Computed values

Formula  Space group  Case  Functional  Lowest zone-centre optic mode frequency (negative when imaginary) [cm^-1]
Cd5SSeTe3  R3m  -0.8% uniaxial strain along [0001]  r2SCAN  21.10
Sn2Si3Ge3  Pm, #6  +2% axial strain in the [001] direction  BEEF-vdW  40.29